DFT results

crystal	symmetry	system	theory	remark	result
Y2Pd5Si2	P4/mmm	Zn substituting for Si, 1 in 8	GGA-PBEsol	-	substitutional energy 1.29 eV
NiRh4Si2	R-3m, rhombohedral	Al replacing Si, 1 in every 8 substituted	HSEsol	-	D(E) averaged from about 0.4 eV below to about 0.4 eV above EF 0.335 states/eV per atom; electron spin polarization in an energy window around EF -10.83 %
AlRbPH(11-20) surface	P6_3mc, hexagonal	5.9 Å thick	r²SCAN	-	electron affinity χ 2.33 eV
L12 Ni3Fe	Pm-3m	-	PBEsol+DMFT	-	largest local d moment surviving at long times in the paramagnet 2.522 μB; largest unscreened (instantaneous) d-shell local moment 2.747 μB
Ir4ScY3	P4/mmm, tetragonal	-	HSE	-	D(E) averaged from about 0.4 eV below to about 0.4 eV above EF 0.263 states/eV per atom
B2 rhodium aluminide	-	Ge replacing Rh, 1 in every 32 substituted	GGA-PBEsol	doubtful	substitutional energy 3.48 eV
In2ZnZr3	P4/mmm, tetragonal	neutral Zn vacancy defect, 24-atom supercell	LDA	-	D(E) averaged from about 0.4 eV below to about 0.4 eV above EF 0.792 states/eV per atom
MgVRu2	P4/mmm	(110) surface, 6.3 Å film	HSE	-	calculated bandgap 0.00 eV
V2SrP4O14	P-1, triclinic	Sb replacing P (site 1 of 2), 1 in every 8 substituted	GGA-PBEsol	-	substitutional energy 5.05 eV
HNiOF	R3m, rhombohedral	neutral O vacancy defect, 28-atom supercell	GGA-PBEsol	-	net μ_spin per cell 12 μB; largest atomic spin magnetic moment 1.595 μB
TlLi2Cl3(010) surface	Immm, orthorhombic	5.1 Å thick	HSE	-	electron affinity χ 2.12 eV
pyrochlore gadolinium hafnate	-	-	GGA-PBEsol	-	largest atomic spin magnetic moment 6.855 μB